| crystal | system | theory | remark | result |
|---|---|---|---|---|
| InSb (F-43m) with Mg on 3.12% of the In sites (4.5×10²⁰ cm⁻³) | periodic array of neutral dopants, at the undoped r2SCAN+rVV10 lattice, no spin-orbit coupling | r²SCAN | the same calculation in HSE06 missed its lab check | rise of the absorption edge 0.461 eV; optical effective mass of the holes 0.386 m_e; unscreened plasma energy 1.27 eV |
| substitutionally F-doped MgZnO2 (Pmc21, 3.12% of O sites, 1.3×10²¹ cm⁻³) | ordered alloy, periodic array of neutral dopants, site beside 2 Mg and 2 Zn, at the undoped r2SCAN lattice, site symmetry m, no spin-orbit coupling | HSE06 on r2SCAN geometries | this method missed its lab check; another form is close in energy, and other methods may prefer it | rise of the absorption edge (undoped host with as many electrons in rigid bands) 1.117 eV; optical effective mass (undoped host with as many electrons in rigid bands) 0.488 m_e; unscreened plasma energy (undoped host with as many electrons in rigid bands) 1.93 eV |
| In2O3 (Ia-3) with Sb on 3.12% of the In sites (9.5×10²⁰ cm⁻³) | periodic array of neutral dopants, site beside 6 O, at the undoped r2SCAN lattice, site symmetry -3, no spin-orbit coupling | HSE06 on r2SCAN geometries | this method missed its lab check; another form is close in energy, and other methods may prefer it | rise of the absorption edge (undoped host with as many electrons in rigid bands) 1.735 eV; optical effective mass (undoped host with as many electrons in rigid bands) 0.440 m_e; unscreened plasma energy (undoped host with as many electrons in rigid bands) 2.45 eV |
| cubic ZnS (F-43m) with I on 3.12% of the S sites (8.0×10²⁰ cm⁻³) | periodic array of neutral dopants, at the undoped r2SCAN lattice, no spin-orbit coupling | HSE06 on r2SCAN geometries | this method missed its lab check; the sampled k-points may miss some valleys | rise of the absorption edge (undoped host with as many electrons in jellium) 1.065 eV; optical effective mass (undoped host with as many electrons in jellium) 0.419 m_e; unscreened plasma energy (undoped host with as many electrons in jellium) 1.62 eV |
| wurtzite CdSe (P63mc) with Cl on 1.39% of the Se sites (2.4×10²⁰ cm⁻³) | periodic array of neutral dopants, at the undoped r2SCAN+rVV10 lattice, no spin-orbit coupling | LAK on r2SCAN geometries | the same calculation in HSE06 missed its lab check | rise of the absorption edge (undoped host with as many electrons in rigid bands) 0.829 eV; optical effective mass (undoped host with as many electrons in rigid bands) 0.269 m_e; unscreened plasma energy (undoped host with as many electrons in rigid bands) 1.12 eV |
| I-substituted CdTe (F-43m, 6.25% I occupancy on the Te site, 9.0×10²⁰ cm⁻³) | periodically repeated neutral impurity, at the pure host's r2SCAN+rVV10 lattice constants, SOC not included | LAK on r2SCAN geometries | the same calculation in HSE06 missed its lab check; the sampled k-points may miss some valleys | rise of the absorption edge (undoped host with as many electrons in jellium) 1.199 eV; optical effective mass (undoped host with as many electrons in jellium) 0.363 m_e; unscreened plasma energy (undoped host with as many electrons in jellium) 1.85 eV |
| bulk GaSb (F-43m) in which C substitutes for 6.25% of the Sb (N_C = 1.1×10²¹ cm⁻³) | periodically repeated neutral impurity, at the pure host's r2SCAN+rVV10 lattice constants, SOC not included | TASK on r2SCAN geometries | the same calculation in HSE06 missed its lab check | rise of the absorption edge 0.174 eV; optical effective mass of the holes 0.356 m_e; unscreened plasma energy 2.06 eV |
| ZnSe (F-43m) with Al on 6.25% of the Zn sites (1.4×10²¹ cm⁻³) | periodic array of neutral dopants, at the undoped r2SCAN lattice, no spin-orbit coupling | LAK on r2SCAN geometries | the same calculation in HSE06 missed its lab check; the sampled k-points may miss some valleys | rise of the absorption edge (undoped host with as many electrons in jellium) 1.370 eV; optical effective mass (undoped host with as many electrons in jellium) 0.412 m_e; unscreened plasma energy (undoped host with as many electrons in jellium) 2.14 eV |